{"formula": "body-centered tetragonal zinc(II) oxide", "case": "+0.8% uniaxial strain along [001]", "xc": "PBEsol on HSE06 bands + SOC", "μn (directional avg., T = 300 K) [cm²/Vs]": 373.8, "longitudinal electron mobility (parallel to stress, 300 K) [cm²/Vs]": 433.0, "mean electron mobility transverse to the applied stress at room temperature [cm²/Vs]": 344.1, "experiment": "unstrained ZnO (wurtzite, P63mc): electron mobility 200 cm²/(V s) (bulk)"}
{"formula": "Li2MgTiSe4", "sg": "P2/m", "xc": "r2SCAN", "density ρ [g/cm³]": 4.273, "nearest-neighbor distance averaged over all atoms [Å]": 2.632, "lattice parameter a [Å]": 6.568, "b lattice parameter [Å]": 3.759, "c lattice constant [Å]": 6.678, "β (conventional cell) [degrees]": 108.6}